formula	case	functional	remark	¹⁷O C_Q [MHz]	EFG tensor asymmetry
amorphous InGaZnO4 of low density (4.75 g/cm³)	O atom (bonded to 1 In, 1 Ga and 1 Zn; 2.61 Å from the defect) at interstitial H (charge +1; as a hydroxyl; nearest metals Ga at 2.4 Å, In at 2.6 Å, Zn at 2.8 Å, Ga at 3.2 Å and Zn at 3.3 Å)	r²SCAN	such values missed their lab check; a learned potential made the glass	4.98	0.47